Computed values

Formula & Space group & System & Theory & Work function Φ [eV] \\
\hline
Au3Tm (010) surface & Pmmn & top layer a half layer of Au, then TmAu & DFT (r2SCAN) & 4.4 \\